RbCu2I3 (Cmcm)
functional: r2SCAN+rVV10
CBM effective mass: 0.28 m0

KHgMnBr5 (C2/c, monoclinic)
functional: r2SCAN+U+rVV10
CBM effective mass: 0.60 m0

AgHg2AlSe4 (I-42m)
functional: r2SCAN+rVV10
CBM effective mass: 0.07 m0

LaAuOS (P21, monoclinic)
functional: r2SCAN meta-GGA
CBM effective mass: 1.50 m0